Computed values

gas-phase reaction NFCl2 → NFCl + Cl
functional: a collision-limit estimate on PBE0-D3(BJ)
remark: not checked against measurements
log10(k∞,max/s⁻¹) at 200 °C: 1.5
log10(k∞,max/s⁻¹) at 300 °C: 4.2
log10(k∞,max/s⁻¹) at 400 °C: 6.1

β-Si₃N₄, Pb atom occupying a Si lattice site (Pb_Si)
functional: r²SCAN
Q_Bader(Pb), q = 0: 1.85 e
Q_Bader(Pb), q = -2: 1.11 e

gaseous [Mg(SiH3)2]2
functional: PBE0-D3(BJ)
dipole moment μ: 0.04 D
energy of the highest occupied molecular orbital: -6.51 eV
calculated HOMO/LUMO gap, ΔE_H-L: 4.55 eV
zero-point vibrational energy (ZPVE): 256.1 kJ/mol
standard-state entropy at 298 K: 519 J/(mol K)
harmonic wavenumber of the most intense infrared absorption: 837 cm-1

am-InGaZnO₄, Zn atom (bonded to 4 O; 3.66 Å from the defect) at an O vacancy (charge +2; the missing O was bonded to 2 Ga and 1 Zn; nearest metals Ga at 2.1 Å, Zn at 2.2 Å, Ga at 2.6 Å, Zn at 3.0 Å and In at 3.2 Å)
functional: r²SCAN
remark: such values missed their lab check; a learned potential made the glass
⁶⁷Zn NMR quadrupolar coupling parameter C_Q: -19.7 MHz
η_Q: 0.82